DFT results

* K in Im-3m: RPBE compressional wave velocity v$_p$ 2.40 km/s, transverse sound velocity v$_t$ 1.18 km/s, T$_D$ 84.7 K; vs experiment: longitudinal speed of sound 2.47 km/s (293 K), transverse speed of sound 1.12 km/s (cubic, 0 K), Debye temperature 99 K (calorimetric, heat capacity fit)